Calculated properties

Compound, Space group, Case, Method, Remark, Result
Sc5Ag4Al(110) surface, P4/mmm, 7.2 Å film, r2SCAN+D3(BJ), -, surface energy 1.6 J/m2
RbK2V3Cl18, Imm2, -, GGA-PBEsol, doubtful, harmonic mean of the directional hole effective masses 1.571 m_e